Calculated properties

| Crystal | System | Method | Remark | Result |
|---|---|---|---|---|
| amorphous In-Ga-Zn oxide (In:Ga:Zn = 4:1:1) | O atom (bonded to 2 In and 1 Ga; 3.44 Å from the defect) at an O vacancy with one H 4.2 Å away (charge -1; as H on metal; the missing O was bonded to 1 In and 2 Ga; the metals nearest to the vacant site are Zn at 1.7 Å, In at 1.8 Å, In at 2.3 Å, In at 2.4 Å and Ga at 3.5 Å) | r2SCAN | such values missed their lab check; a learned potential made the glass; metals trap two of the electrons, and in HSE06 such forms are almost never as stable as charge +1 | quadrupole coupling C_Q of ¹⁷O 5.41 MHz; field-gradient asymmetry η 0.16 |
| amorphous Ga-Zn oxide (Ga:Zn = 1:1) | O atom (bonded to 2 Ga and 1 Zn; 2.51 Å from the defect) at interstitial H (charge -1; as a hydroxyl; nearest metals Ga at 2.5 Å, Zn at 2.6 Å, Zn at 2.7 Å, Ga at 2.7 Å and Ga at 3.6 Å) | HSE06 on r2SCAN geometries | such values missed their lab check; a learned potential made the glass; metals trap two of the electrons; includes a lasting rearrangement of the glass | quadrupole coupling C_Q of ¹⁷O 5.17 MHz |
| amorphous 3:1:1 indium-gallium-zinc oxide | O atom (bonded to 4 In; 3.00 Å from the defect) at an O vacancy (charge +2; the missing O was bonded to 4 In; nearest metals In at 2.2 Å, In at 2.4 Å, In at 2.5 Å, In at 2.8 Å and Zn at 3.3 Å) | r2SCAN | such values missed their lab check; a learned potential made the glass; includes a lasting rearrangement of the glass; the sign means little, as η is near 1 | quadrupole coupling C_Q of ¹⁷O -2.58 MHz; field-gradient asymmetry η 0.99 |
| indium gallium oxide (amorphous, 1 In per 5 Ga) | O atom (bonded to 3 Ga; 2.77 Å from the defect) at an O vacancy holding one H (charge -1; as H on metal; the missing O was bonded to 1 In and 2 Ga; nearest metals Ga at 1.7 Å, In at 1.9 Å, Ga at 2.1 Å, Ga at 3.1 Å and Ga at 3.6 Å) | HSE06 on r2SCAN geometries | such values missed their lab check; a learned potential made the glass; metals trap two of the electrons, and in HSE06 such forms are almost never as stable as charge +1 | quadrupole coupling C_Q of ¹⁷O 6.21 MHz |
| gallium zinc oxide (amorphous, 1 Ga per 5 Zn) | O atom (bonded to 4 Zn; 3.88 Å from the defect) at interstitial H (charge +1; as a hydroxyl; nearest metals Zn at 2.4 Å, Zn at 2.6 Å, Zn at 3.1 Å, Ga at 3.1 Å and Zn at 3.1 Å) | r2SCAN | such values missed their lab check; a learned potential made the glass | quadrupole coupling C_Q of ¹⁷O 3.55 MHz; field-gradient asymmetry η 0.10 |
| indium zinc oxide (amorphous, 1 In per 2 Zn) | O atom (bonded to 1 In and 3 Zn at 2.06 to 2.20 Å), quenched sample no. 7, free of defects | LAK on r2SCAN geometries | such values missed their lab check; a learned potential made the glass | quadrupole coupling C_Q of ¹⁷O 4.61 MHz |
| amorphous Ga2O3 | O atom (bonded to 3 Ga; 2.81 Å from the defect) at interstitial H (charge +1; as a hydroxyl; nearest metals Ga at 2.5 Å, Ga at 2.5 Å, Ga at 2.6 Å, Ga at 2.8 Å and Ga at 2.8 Å) | HSE06 on r2SCAN geometries | such values missed their lab check; a learned potential made the glass | quadrupole coupling C_Q of ¹⁷O -4.26 MHz |
| amorphous In-Ga-Zn oxide (In:Ga:Zn = 1:1:4) | O atom (bonded to 1 In and 3 Zn at 1.95 to 2.13 Å), defect-free, quenched sample 6 | r2SCAN with semicore states | such values missed their lab check; a learned potential made the glass | quadrupole coupling C_Q of ¹⁷O -3.43 MHz |
| amorphous In-Ga-Zn oxide (In:Ga:Zn = 5:1:6) | O atom (bonded to 1 In and 3 Zn; 3.20 Å from the defect) at an O vacancy (charge 0; the missing O was bonded to 1 In and 2 Zn; nearest metals In at 1.3 Å, Zn at 1.7 Å, Zn at 2.7 Å, Zn at 2.8 Å and Zn at 3.2 Å) | r2SCAN | such values missed their lab check; a learned potential made the glass; includes a lasting rearrangement of the glass | quadrupole coupling C_Q of ¹⁷O 2.26 MHz; field-gradient asymmetry η 0.48 |
| indium zinc oxide (amorphous, 5 In per 1 Zn) | O atom (neighbours Zn at 1.86 Å (which has 4 O), In at 2.03 Å (5 O), In at 2.12 Å (5 O); 2.11 Å from the defect) at an O vacancy (charge +2; the missing O was bonded to 3 In; nearest metals In at 2.1 Å, In at 2.1 Å, In at 2.7 Å, Zn at 3.0 Å and In at 3.8 Å) | HSE06 on r2SCAN geometries | such values missed their lab check; a learned potential made the glass | quadrupole coupling C_Q of ¹⁷O 3.30 MHz; field-gradient asymmetry η 0.41 |
| InGaZnO4 in the amorphous phase | O atom (bonded to 1 In, 1 Ga and 2 Zn; 3.70 Å from the defect) at an O vacancy with one H 4.0 Å away (charge -1; as H on metal; the missing O was bonded to 1 In, 1 Ga and 1 Zn; the metals nearest to the vacant site are Ga at 1.4 Å, In at 1.7 Å, Zn at 2.2 Å, Zn at 3.3 Å and In at 3.5 Å) | r2SCAN | such values missed their lab check; a learned potential made the glass; metals trap two of the electrons, and in HSE06 such forms are almost never as stable as charge +1 | quadrupole coupling C_Q of ¹⁷O -2.34 MHz; field-gradient asymmetry η 0.74 |
| indium gallium oxide (amorphous, 1 In per 1 Ga) | O atom (bonded to 3 In and 1 Ga; 2.48 Å from the defect) at interstitial H (charge -1; as H on metal; nearest metals Ga at 1.5 Å, In at 2.0 Å, In at 2.8 Å, Ga at 3.1 Å and In at 3.5 Å) | LAK on r2SCAN geometries | such values missed their lab check; a learned potential made the glass; usually not the lowest form at this charge | quadrupole coupling C_Q of ¹⁷O -2.46 MHz |